Simulation summary

r2SCAN predicts that Ta/V site exchange in O5 Ta1 V1 (space group Pnma, orthorhombic) (charge: 0) has an energy to exchange two nearby atoms of 1.61 eV. r2SCAN predicts that Co and Si on each other's sites in ErCo3Si2 (space group Imma) (charge: 0) has an energy to exchange two nearby atoms of 2.87 eV. r²SCAN+rVV10 predicts that As/In site exchange in wurtzite indium monoarsenide (charge: 0) has an energy to exchange two nearby atoms of 2.81 eV. r2SCAN gives As/Ga site exchange in As3 Ga4 N1 (space group P$\bar{4}$3m, cubic) (charge: 0) an energy to exchange two nearby atoms of 2.47 eV. r2SCAN gives As/Zn site exchange in paradamite (Zn$_2$(AsO$_4$)(OH)) (charge: 0) an energy to exchange two nearby atoms of 3.81 eV. r2SCAN gives Bi and Y on each other's sites in Y2BiO2 (space group I4/mmm) (charge: 0) an energy to exchange two nearby atoms of 7.80 eV. r2SCAN gives Al/Si site exchange in kyanite (Al$_2$SiO$_5$) (charge: 0) an energy to exchange two nearby atoms of 1.45 eV. r2SCAN predicts that Ag/Ge site exchange in Ag6 Ge1 O8 S1 (space group I4$_1$/amd, tetragonal) (charge: 0) has an energy to exchange two nearby atoms of 4.63 eV.